Calculated properties

MgSc7Rh2Ag6 in #107
functional: OFR2
remark: doubtful: it includes the strain energy of another functional's geometry
formation energy referenced to the P4/mmm phases of Sc4RhAg3 and Mg4RhAg3: 5.198 meV per atom